Simulation summary

Q: What does DD-PBE0 on HSE06 geometries give for a Ti atom occupying an Al lattice site neighboring an O atom occupying a N lattice site in wurtzite AlN (charge 0, spin 1, about Cs symmetry, nucleus: Ti with 3 N at 2.06 to 2.14 Å and 1 O at 2.16 Å, part of the defect and with the most spin)?
A: The net spin on the atom (in its Voronoi cell) is 1.628 electrons.

Task: estimate the r2SCAN on HSE06 geometries result for an Y atom occupying a Ti lattice site in rutile (O₂Ti) (charge 0, spin 1/2, about C1 symmetry, nucleus: O with 3 Ti at 1.94 to 2.00 Å, 2.76 Å from the atom with the most spin).
Answer: net spin on the atom (in its Voronoi cell) 0.026 electrons